DFT results

We ran DFT-LDA on a 2D sheet of SnPtTe4 and found that its vacuum work function is 4.93 eV.
When a sheet of Hf3TiSe4Te4 is calculated with DFT (PBE) (remark: doubtful), the vacuum work function is 4.87 eV.
We ran HSE06 hybrid DFT on a 2D sheet of SnMoS2Se2 (remark: doubtful) and found that its vacuum work function is 5.54 eV.
When a 2D sheet of HfSnS2Se2 (+1% uniaxial strain along a shortest lattice vector) is calculated with DFT (PBE) (remark: doubtful), the vacuum work function is 5.96 eV.
When a 2D sheet of Ge3S2Te3Se is calculated with DFT (PBEsol) (remark: doubtful), the vacuum work function is 5.08 eV.
When a 2D sheet of InBiPBr (+1% biaxial strain in its plane) is calculated with DFT (PBEsol), the vacuum work function is 4.81 eV.
When a 2D sheet of HfMoTe4 is calculated with DFT (PBEsol), the vacuum work function is 5.07 eV.
When a 2D sheet of Nb3SnSe2S6 (+6% biaxial strain in its plane) is calculated with DFT (PBEsol), the vacuum work function is 5.45 eV.
When a 2D sheet of TiSTe (+1% biaxial strain in its plane) is calculated with r2SCAN meta-GGA, the vacuum work function is 5.03 eV.
When a 2D sheet of Si (elemental silicon) is calculated with HSEsol (remark: doubtful), the vacuum work function is 4.69 eV.
When a 2D sheet of VSnTe4 is calculated with vdW-DF-cx, the vacuum work function is 4.96 eV.
When a 2D sheet of NbWS4 (+2% uniaxial strain in its plane, at right angles to a shortest lattice vector) is calculated with DFT (PBEsol), the vacuum work function is 5.98 eV.
We ran DFT (PBEsol) on a 2D sheet of Ti3SnS8 and found that its vacuum work function is 6.02 eV.
We ran DFT (PBEsol) on a 2D sheet of CuF2 (cupric fluoride) (on the lattice of AgF2) and found that its vacuum work function is 7.13 eV.
We ran DFT (PBE) on a sheet of Hf3VS8 and found that its vacuum work function is 5.87 eV.
We ran RPBE on a 2D sheet of TaWSe4 (on the lattice of TaWS4) and found that its vacuum work function is 5.17 eV.
When a 2D sheet of TaTe2 (tantalum(IV) telluride) is calculated with DFT-LDA, the vacuum work function is 5.12 eV.
We ran DFT (PBEsol) on a sheet of YCI (+2.25% uniaxial strain along a shortest lattice vector) and found that its vacuum work function is 4.43 eV.
When a 2D sheet of CrBi2S2Te2 (+1.5% biaxial strain in its plane) is calculated with DFT (PBE) (remark: doubtful), the vacuum work function is 4.11 eV.
When a sheet of MnTe is calculated with r²SCAN+rVV10 (remark: doubtful), the vacuum work function is 4.57 eV.
We ran DFT-LDA on a 2D sheet of TiSnSe4 (+2.4% biaxial strain in its plane) and found that its vacuum work function is 5.99 eV.
We ran PW91 on a 2D sheet of HfBiCl (+1% biaxial strain in its plane) (remark: doubtful) and found that its vacuum work function is 3.93 eV.
We ran RPBE+SOC on a sheet of SnSiSe4 (remark: doubtful) and found that its vacuum work function is 5.41 eV.
When a sheet of SnSe2 (on the lattice of WSe2) is calculated with DFT-LDA, the vacuum work function is 4.50 eV.
When a 2D sheet of TiSe2 (titanium(IV) selenide) is calculated with r2SCAN meta-GGA, the vacuum work function is 5.40 eV.
We ran DFT (PBE) on a sheet of TaWS2Se2 and found that its vacuum work function is 5.53 eV.
We ran DFT (PBEsol) on a 2D sheet of Hf3VSe8 (remark: doubtful) and found that its vacuum work function is 5.25 eV.
When a 2D sheet of CuTe (copper(II) telluride) (+4.5% biaxial strain in its plane) is calculated with DFT (PBE), the vacuum work function is 4.86 eV.
When a 2D sheet of CrNbSe4 is calculated with HSE03 (remark: doubtful: this k-mesh is coarse for a metal), the vacuum work function is 5.64 eV.
When a 2D sheet of MoTaS4 (on the lattice of MoReS4) is calculated with DFT-LDA, the vacuum work function is 6.13 eV.
We ran r2SCAN meta-GGA on a 2D sheet of GeSc2Se2Te2 (remark: doubtful) and found that its vacuum work function is 4.73 eV.
When a 2D sheet of FeSe (ferrous selenide) (+0.5% biaxial strain in its plane) is calculated with DFT (PBEsol) (remark: doubtful), the vacuum work function is 4.41 eV.